Computed values

AlInBi4Se8 [P2/m]; SG4 (remark: doubtful: the cell and its end members may not have kept one structure); E_mix (ref. InBi2Se4 and AlBi2Se4, both Pbam): 13.50 meV per atom